Within DFT-r2SCAN, intermetallic CaScGa (Pnma, #62) is found to have an electron effective mass along b of 0.20 m₀, an a-axis electron effective mass of 0.54 m₀ and an effective mass of electrons along the crystallographic c axis of 0.62 m₀.